Computed values

NiPt4Co5 in Pmmm, no. 47 was studied in DFT-LDA, where its MAE per unit volume (positive for easy-axis anisotropy) equals -0.483 MJ/m³, its orbital magnetic moment μL of the most magnetic species equals 0.065 Bohr magnetons, its νH equals 0.291, its isotropic aggregate VP equals 5.365 km s⁻¹, its shear sound speed (polycrystalline) equals 2.912 km s⁻¹ and its Debye characteristic temperature from elastic data equals 421.2 K.

Within GGA-PBEsol, MnN in I4/mmm, no. 139 (-1% biaxial strain in the (001) plane) (remark: doubtful) is found to have a MAE per unit volume (positive for easy-axis anisotropy) of 1.498 MJ/m³.

Pd3Fe in I4/mmm, no. 139 was studied in DFT-LDA, where its MAE per unit volume (positive for easy-axis anisotropy) equals -0.541 MJ/m³, its orbital magnetic moment μL of the most magnetic species equals 0.094 Bohr magnetons, its νH equals 0.340, its isotropic aggregate VP equals 5.335 km s⁻¹, its shear sound speed (polycrystalline) equals 2.630 km s⁻¹ and its Debye characteristic temperature from elastic data equals 368.5 K.

GaFe4V3 in Pmmm, no. 47 was studied in rVV10, where its MAE per unit volume (positive for easy-axis anisotropy) equals -0.072 MJ/m³, its orbital magnetic moment μL of the most magnetic species equals 0.009 Bohr magnetons, its νH equals 0.322, its isotropic aggregate VP equals 6.529 km s⁻¹, its shear sound speed (polycrystalline) equals 3.345 km s⁻¹ and its Debye characteristic temperature from elastic data equals 487.6 K.

CoRh2Si in I4/mmm, no. 139 was studied in DFT-LDA, where its MAE per unit volume (positive for easy-axis anisotropy) equals -2.385 MJ/m³, its orbital magnetic moment μL of the most magnetic species equals 0.100 Bohr magnetons, its νH equals 0.342, its isotropic aggregate VP equals 6.221 km s⁻¹, its shear sound speed (polycrystalline) equals 3.052 km s⁻¹ and its Debye characteristic temperature from elastic data equals 445.6 K.

Cu2NiFe in I-4m2, no. 119 was studied in DFT-LDA, where its MAE per unit volume (positive for easy-axis anisotropy) equals -0.662 MJ/m³, its orbital magnetic moment μL of the most magnetic species equals 0.074 Bohr magnetons, its νH equals 0.337, its isotropic aggregate VP equals 5.778 km s⁻¹, its shear sound speed (polycrystalline) equals 2.866 km s⁻¹ and its Debye characteristic temperature from elastic data equals 435.1 K.

ReFe2Si3 in Cmmm was studied in GGA-PBEsol, where its MAE per unit volume (positive for easy-axis anisotropy) equals -2.653 MJ/m³, its orbital magnetic moment μL of the most magnetic species equals 0.038 Bohr magnetons, its νH equals 0.279, its isotropic aggregate VP equals 6.536 km s⁻¹, its shear sound speed (polycrystalline) equals 3.619 km s⁻¹ and its Debye characteristic temperature from elastic data equals 497.5 K.

FeMn2Ge3 in Cmmm, no. 65 was studied in DFT-LDA, where its MAE per unit volume (positive for easy-axis anisotropy) equals -0.648 MJ/m³, its orbital magnetic moment μL of the most magnetic species equals 0.029 Bohr magnetons, its νH equals 0.264, its isotropic aggregate VP equals 6.310 km s⁻¹, its shear sound speed (polycrystalline) equals 3.573 km s⁻¹ and its Debye characteristic temperature from elastic data equals 493.0 K.